At the r²SCAN+rVV10 level, ordered ZrSe0.5S1.5 (space group Pmn2_1) shows a root mean square displacement (RMSD) of S along the crystallographic a axis at 298 K of 0.086 angstrom, a root mean square displacement (RMSD) of S along the crystallographic b axis at 298 K of 0.093 angstrom and a r.m.s. amplitude of thermal vibration of S along the c-axis at T = 298 K of 0.097 angstrom.

According to r²SCAN+U, Co3C2O10Se2 (space group C2/m) has a root mean square displacement (RMSD) of Se along the crystallographic a axis at 298 K of 0.080 angstrom, a root mean square displacement (RMSD) of Se along the crystallographic b axis at 298 K of 0.101 angstrom, a r.m.s. amplitude of thermal vibration of Se along the c-axis at T = 298 K of 0.084 angstrom, a root mean square displacement (RMSD) of O along the crystallographic a axis at 298 K of 0.091 angstrom, a root mean square displacement (RMSD) of O along the crystallographic b axis at 298 K of 0.120 angstrom and a r.m.s. amplitude of thermal vibration of O along the c-axis at T = 298 K of 0.106 angstrom.

At the DFT-r2SCAN level, In2Ag2SiS6 (space group Cc) shows a root mean square displacement (RMSD) of Si along the crystallographic a axis at 298 K of 0.096 angstrom, a root mean square displacement (RMSD) of Si along the crystallographic b axis at 298 K of 0.106 angstrom, a r.m.s. amplitude of thermal vibration of Si along the c-axis at T = 298 K of 0.097 angstrom, a root mean square displacement (RMSD) of S along the crystallographic a axis at 298 K of 0.119 angstrom, a root mean square displacement (RMSD) of S along the crystallographic b axis at 298 K of 0.127 angstrom and a r.m.s. amplitude of thermal vibration of S along the c-axis at T = 298 K of 0.122 angstrom.

At the DFT-r2SCAN level, nabimusaite (KCa12Si4O26S2F) shows a r.m.s. amplitude of thermal vibration of S along the c-axis at T = 298 K of 0.067 angstrom, a u_rms of S perpendicular to c at 298 K of 0.086 angstrom, a r.m.s. amplitude of thermal vibration of O along the c-axis at T = 298 K of 0.099 angstrom, a u_rms of O perpendicular to c at 298 K of 0.097 angstrom, a r.m.s. amplitude of thermal vibration of F along the c-axis at T = 298 K of 0.077 angstrom and a u_rms of F perpendicular to c at 298 K of 0.076 angstrom.

At the DFT-r2SCAN level, Rb3CO3F (space group R-3c) shows a r.m.s. amplitude of thermal vibration of Rb along the c-axis at T = 298 K of 0.168 angstrom, a u_rms of Rb perpendicular to c at 298 K of 0.157 angstrom, a r.m.s. amplitude of thermal vibration of C along the c-axis at T = 298 K of 0.131 angstrom, a u_rms of C perpendicular to c at 298 K of 0.144 angstrom, a r.m.s. amplitude of thermal vibration of O along the c-axis at T = 298 K of 0.226 angstrom and a u_rms of O perpendicular to c at 298 K of 0.153 angstrom.

At the DFT-r2SCAN level, Cd2Na4Si3O10 (space group C2/c) shows a root mean square displacement (RMSD) of Si along the crystallographic a axis at 298 K of 0.080 angstrom, a root mean square displacement (RMSD) of Si along the crystallographic b axis at 298 K of 0.074 angstrom, a r.m.s. amplitude of thermal vibration of Si along the c-axis at T = 298 K of 0.077 angstrom, a root mean square displacement (RMSD) of O along the crystallographic a axis at 298 K of 0.107 angstrom, a root mean square displacement (RMSD) of O along the crystallographic b axis at 298 K of 0.104 angstrom and a r.m.s. amplitude of thermal vibration of O along the c-axis at T = 298 K of 0.106 angstrom.

At the r²SCAN+rVV10 level, MgGa2S4 (space group R-3m) shows a r.m.s. amplitude of thermal vibration of Mg along the c-axis at T = 298 K of 0.129 angstrom, a u_rms of Mg perpendicular to c at 298 K of 0.110 angstrom, a r.m.s. amplitude of thermal vibration of Ga along the c-axis at T = 298 K of 0.115 angstrom, a u_rms of Ga perpendicular to c at 298 K of 0.095 angstrom, a r.m.s. amplitude of thermal vibration of S along the c-axis at T = 298 K of 0.113 angstrom and a u_rms of S perpendicular to c at 298 K of 0.100 angstrom.

At the DFT-r2SCAN level, TiPN3 (space group Amm2) shows a root mean square displacement (RMSD) of N along the crystallographic a axis at 298 K of 0.064 angstrom, a root mean square displacement (RMSD) of N along the crystallographic b axis at 298 K of 0.088 angstrom and a r.m.s. amplitude of thermal vibration of N along the c-axis at T = 298 K of 0.100 angstrom.